ScTiCu₄Al₂ (space group Fddd); DFT (r2SCAN); DOS within ~0.4 eV of E_F 0.310 states/eV per atom
Zr₂Ti₃Ir (space group R3̄m); DFT-PBEsol; DOS within ~0.4 eV of E_F 1.123 states/eV per atom
Sc₂Ta₃C₄ (space group C2/m); AM05; DOS within ~0.4 eV of E_F 0.315 states/eV per atom
Rh; DFT-PBEsol; DOS within ~0.4 eV of E_F 1.371 states/eV per atom
Ta2Ti6Si5Ge3 (space group Pm), Mo substituting for Ta (next to 3 Ge, 5 Si, 2 Ta and 2 Ti), 1 in 4; DFT (r2SCAN); DOS within ~0.4 eV of E_F 0.551 states/eV per atom
UFeGe (space group P2₁/m); DFT-PBEsol; DOS within ~0.4 eV of E_F 1.473 states/eV per atom; spin polarisation near the Fermi level 31.20 %; highest spin magnetic moment among all atomic sites 1.368 μ_B
Nb₈Ge (space group Fmmm), neutral vacancy on the niobium sublattice (VNb) (next to 1 Ge and 13 Nb), 36-atom supercell; DFT (r2SCAN); DOS within ~0.4 eV of E_F 0.959 states/eV per atom
SrAu2ZnSn (space group I-4m2), Cu substituting for Zn, 1 in 5; DFT (LDA); DOS within ~0.4 eV of E_F 0.439 states/eV per atom
MgLaRhSi2 (space group F222); r²SCAN+SOC; DOS within ~0.4 eV of E_F 0.463 states/eV per atom
Fe₃O₄ (space group Amm2), iron-site beryllium (BeFe) (site 1 of 2), 1 in every 18 substituted; DFT (r2SCAN); DOS within ~0.4 eV of E_F 0.220 states/eV per atom; spin polarisation near the Fermi level 1.26 %; total spin moment m_s of the cell 4.002 μ_B; highest spin magnetic moment among all atomic sites 3.927 μ_B
Mg₆RhIn₂ (space group P31m); DFT-PBEsol (remark: doubtful); DOS within ~0.4 eV of E_F 0.377 states/eV per atom
Mo, substitutional strontium (SrMo), Sr doping level: 1.85%; WC; DOS within ~0.4 eV of E_F 0.658 states/eV per atom
Ca6MgGa (space group I4/mmm), neutral Mg vacancy, 32-atom cell; DFT (r2SCAN); DOS within ~0.4 eV of E_F 0.840 states/eV per atom
MgSc₅Pt₄ (space group P4/mmm); r²SCAN+SOC; DOS within ~0.4 eV of E_F 0.655 states/eV per atom
Sc5Si3 (space group P63/mcm), Zr substituting for Sc (15-fold site), 1 in 20; DFT (r2SCAN); DOS within ~0.4 eV of E_F 0.596 states/eV per atom
SrHfCu₄Al₂ (space group P6̄m2); DFT (r2SCAN); DOS within ~0.4 eV of E_F 0.438 states/eV per atom